## hydroxylated α-Al2O3(0001), with 15.3 bridging OH per nm², Cl atom (in ClZr; bonded to Zr) of the adsorbed product of the step O-H* + (O)2ZrCl2* → (O)3ZrCl* + HCl (earlier: ZrCl4 binds at O-H and loses Cl as HCl, then the grafted group loses Cl as HCl to another O-H), coverage 0.73 per nm²
HSE06 ΔSCF on r2SCAN+rVV10 geometries results
remark: its lab check passed, but had no case like this; the product may have lower forms
Cl 2p3/2 core ionization energy (relative to the vacuum level of the surface with no adsorbate, calibrated using one experimental peak): 202.89 eV

## bare GaAs (110) substrate, Cl atom (in Cl3Si; bonded to Si; one of 6 alike) of the adsorbed product of the step Si2Cl6 → SiCl3* + SiCl3* (SiCl3 = trichlorosilyl), areal coverage of 0.74 per square nanometer
PBEsol ΔSCF on r2SCAN+rVV10 geometries results
remark: its lab check passed, but had no case like this; the product may have lower forms
Cl 2p3/2 core ionization energy (relative to the vacuum level of the surface with no adsorbate, calibrated using one experimental peak): 204.25 eV

## bare m-ZrO$_{2}$($\bar{1}$11) surface, Cl atom (bonded to Si; Cl-Si 2.04 Å; one of 2 alike) of intact adsorbed Si2Cl6, areal coverage of 0.75 per square nanometer
PBEsol ΔSCF on r2SCAN+rVV10 geometries results
remark: its lab check passed, but had no case like this; at best metastable, as a reacted form is lower
Cl 2p3/2 core ionization energy (relative to the vacuum level of the surface with no adsorbate, calibrated using one experimental peak): 204.77 eV

## α-cristobalite SiO$_{2}$(101) slab with single (Q3) silanols at a coverage of 4.9 nm⁻², Cl atom (in Cl2H2O2V; bonded to V) of the adsorbed product of the step O-VOCl2* + H2O → O-VCl2(OH)2* (earlier: VOCl3 binds at O-H and loses Cl as HCl), areal coverage of 0.61 per square nanometer
r2SCAN ΔSCF on r2SCAN+rVV10 geometries results
remark: its lab check passed, but had no case like this; the product may have lower forms
Cl 2p3/2 core ionization energy (relative to the vacuum level of the surface with no adsorbate, calibrated using one experimental peak): 205.19 eV

## hydroxylated bixbyite In2O3(111), with 3.4 bridging OH per nm², Cl atom (in Cl3Hf; bonded to Hf; accepting an H bond from O; one of 2 alike) of reacted HfCl4 (split into Cl3Hf (on In and O) and Cl (on In)), coverage 0.56 per nm²
r2SCAN ΔSCF on r2SCAN+rVV10 geometries results
remark: its lab check passed, but had no case like this; other products may be lower
Cl 2p3/2 core ionization energy (relative to the vacuum level of the surface with no adsorbate, calibrated using one experimental peak): 202.69 eV

## hydroxylated monoclinic HfO$_{2}$ ($\bar{1}$11) facet with 2.3 terminal OH and 2.3 μ-OH groups per nm², Cl atom (bonded to Hf of the surface) of intact adsorbed SiH3Cl, areal coverage of 0.76 per square nanometer
HSE06 ΔSCF on r2SCAN+rVV10 geometries results
remark: its lab check passed, but had no case like this; partly dissociated, with a bond stretched by over 18%; at best metastable, as a reacted form is lower
Cl 2p3/2 core ionization energy (relative to the vacuum level of the surface with no adsorbate, calibrated using one experimental peak): 203.38 eV

## bare β-Si$_{3}$N$_{4}$ (10$\bar{1}$0) surface, Cl atom (bonded to Hf; one of 2 alike) of intact adsorbed HfCl4, areal coverage of 0.76 per square nanometer
HSE06 ΔSCF on r2SCAN+rVV10 geometries results
remark: its lab check passed, but had no case like this; partly dissociated, with a bond stretched by over 18%; at best metastable, as a reacted form is lower
Cl 2p3/2 core ionization energy (relative to the vacuum level of the surface with no adsorbate, calibrated using one experimental peak): 205.12 eV

## OH/H-terminated Si$_{0.5}$Ge$_{0.5}$(100) (OH on Si and H on Ge of each dimer, alternating sides along the row), Cl atom (bonded to H and 3 F) of intact adsorbed ClF3, areal coverage of 0.82 per square nanometer
HSE06 ΔSCF on r2SCAN+rVV10 geometries results
remark: one random arrangement of the alloy; at best metastable, as a reacted form is lower; less sure, as electrons probably drifted into a level that the hole pulls down
Cl 2p3/2 core ionization energy (relative to the vacuum level of the surface with no adsorbate, calibrated using one experimental peak): 206.89 eV